First-principles data

HfCl₄ (hafnium tetrachloride) (P2/c), under biaxial strain of +2% in the (001) plane by HSE06@PBE → calculated VBM–CBM gap 5.46 eV
ordered Hf₀.₂₅Ti₀.₇₅O₂ (Cm), under biaxial strain of +2% in the (100) plane by PET-OMat-S+D3(BJ) (machine-learned potential) → ΔE vs. the undeformed cell 7.864 meV atom⁻¹, mean in-plane stress σ_∥ (positive = tensile) 5.081 GPa